{"compound": "HgNpVI₆", "space_group": "P312, no. 149", "method": "r2SCAN+U+rVV10 shifted to the HSE06 gap", "ordinary index n_o at 589 nm (E ⊥ c)": 2.19, "index of refraction for c-polarized light (589 nm)": 2.17}
{"compound": "Li₂PbNpBr₈", "space_group": "P1̄, no. 2", "method": "r2SCAN+rVV10 shifted to the HSE06 gap", "refractive index at 589 nm for light polarized at 36° to b": 1.97, "RI at 589 nm (20° from the c axis)": 2.07, "refractive index for 589 nm light polarised at an angle of 38° to the a-axis": 2.09}